Simulation summary

When copper incorporated on the silicon sublattice in zircon-type ZrSiO4 is calculated with r2SCAN (remark: the spin is unsure), the local moment on the Cu atom (charge -2, in its PAW sphere) is 0.67 μB.